DFT results

r2SCAN-D4//ωB97X-D3(BJ) gives gaseous MoO(Me-amd) (name: (N,N'-dimethylacetamidinato)oxomolybdenum) (remark: the doublet is spin-contaminated, so the true gap may differ much) a relative electronic energy of the doublet state (quartet = 0) of 0.40 eV.

ωB97M-V//ωB97X-D3(BJ) gives gaseous Ru(Me-amd) (name: (N,N'-dimethylacetamidinato)ruthenium) (remark: a ground state's spin is unsure) a relative electronic energy of the doublet state (quartet = 0) of 0.05 eV.

B2GP-PLYP-D3(BJ)//ωB97X-D3(BJ) gives gaseous IrI⁺ (quartet, cation of: iridium monoiodide) (remark: the doublet is spin-contaminated, so the true gap may differ much; the ion may have a lower form) a relative electronic energy of the doublet state (quartet = 0) of 0.54 eV.

B2GP-PLYP-D3(BJ)//ωB97X-D3(BJ) predicts that gaseous Ru(OH)2⁺ (quartet, cation of: dihydroxoruthenium) (remark: a ground state's spin is unsure) has a relative electronic energy of the doublet state (quartet = 0) of 0.29 eV.